Simulation summary

compound; space group; case; theory; remark; substitution energy [eV]
BaCuP3Si2; P2_1/m; strontium replacing barium, 1 in 6; DFT-r2SCAN; -; 0.43
alpha-SrSiO3; C2/c; Mn substituting for Si (site 2 of 2), 1 in 6; DFT-HSE06; -; 5.17
HfCoNiIn; F-43m; Fe substituting for Ni, 1 in 8; DFT-r2SCAN; -; 1.09
nickel(II) aluminate; I4_1/amd; boron replacing nickel, 1 in 4; DFT-r2SCAN; doubtful: it includes the strain energy of another functional's geometry; -1.37
elpasolite CuF6NaRb2; -; zinc replacing copper, 1 in 4; DFT-PBEsol; doubtful: two programs disagree under PBEsol; -1.20
AuIn2La3MgPt2; Amm2; silver replacing indium, 1 in 8; DFT-PBEsol; -; 0.57
Fe3Ni3Pt2; P4mm; gallium replacing iron (next to 6 Fe, 2 Ni and 4 Pt), 1 in 12; MACE-MPA-0 (machine-learned potential); -; -0.63
GaPdSrZn; R3m; barium replacing strontium, 1 in 8; DFT-HSE06; -; 0.07
AsGa7P6; R3; cadmium replacing gallium (site 3 of 3), 1 in 14; PET-OMAD-S (machine-learned potential); -; 1.28
NbZn6Zr; P4/mmm; silver replacing zinc (next to 4 Nb and 8 Zn), 1 in 24; DFT-r2SCAN; -; 1.03
beta′-Mg9Si5; -; bismuth replacing silicon (site 3 of 3), 1 in 10; SevenNet-l3i5 (machine-learned potential); -; -0.01
Ba2Mg4In3Ga; C222; Zn substituting for In (4-fold site), 1 in 9; DFT-r2SCAN; -; 0.58
CuPtF6; R-3; V substituting for Pt, 1 in 4; DFT-PBEsol; -; -8.09
AgCa2Ga3Ge4; C222; tin replacing gallium (4-fold site), 1 in 9; DFT-r2SCAN; -; 0.48
V6Cr5Al; C2/m; Mn substituting for V (next to 1 Al, 7 Cr and 6 V), 1 in 12; DFT-HSE06; -; 1.88
Bi2Ge2MgPt7; Fmmm; antimony replacing germanium, 1 in 4; MACE-MPA-0 (machine-learned potential); -; -0.09
Ti2Ir3Rh3; P-6m2; Mn substituting for Ti (site 2 of 2), 1 in 6; PET-OMat-S (machine-learned potential); -; 2.01
HfPtSi; Pnma; gallium replacing silicon, 1 in 8; r2SCAN+SOC; -; 0.65
In6P5As; Pmm2; Zn substituting for In (site 4 of 4), 1 in 12; MS-PBEl; doubtful: it includes the strain energy of another functional's geometry; 0.75
BaSe3Si; C2/m; aluminum replacing silicon, 1 in 8; DFT-HSE06; doubtful: it includes the strain energy of another functional's geometry; 0.42
YPt5Pd2; Pbam; Cu substituting for Pd, 1 in 8; DFT-r2SCAN; -; 0.01
ordered Hf0.4Zr0.6C; C2/m; oxygen replacing carbon (next to 4 Hf and 2 Zr), 1 in 15; DFT-r2SCAN; doubtful; -4.38
Cl3FK2V; Immm; sulfur replacing chlorine (next to 1 V), 1 in 15; DFT-r2SCAN; not the ground state; 1.58
Cd2HgS2Se; Imm2; As substituting for Se, 1 in 5; DFT-HSE06; doubtful: it includes the strain energy of another functional's geometry; 2.05
Bi2FeO6; P4_2/mnm; silicon replacing bismuth, 1 in 8; GAM; doubtful: it includes the strain energy of another functional's geometry; -2.64
ordered GaP0.8Sb0.2; Cm; lead replacing gallium (site 3 of 5), 1 in 15; PET-MAD-S 1.6+D3(BJ) (machine-learned potential); -; 1.82
InAl5N3P3; P3m1; Sb substituting for P (next to 3 Al and 1 In), 1 in 12; DFT-HSE06; -; 2.29
Cd2Zn4S3Se3; Pm; Au substituting for Zn (site 1 of 4), 1 in 8; vdW-DF2; doubtful: it includes the strain energy of another functional's geometry; 2.36
CaPt3Sc2; P4/mmm; yttrium replacing calcium, 1 in 4; PET-OMAD-S (machine-learned potential); -; -0.53
N2Sc3Sn; P6_3/mmc; carbon replacing nitrogen, 1 in 12; SevenNet-l3i5 (machine-learned potential); -; 2.51
FeLaP2Ru; I-4m2; zirconium replacing lanthanum, 1 in 5; DFT-HSE06; -; 1.31
AlNOZn; Pmc2_1; arsenic replacing oxygen, 1 in 8; DFT-HSE06; doubtful: it includes the strain energy of another functional's geometry; 7.44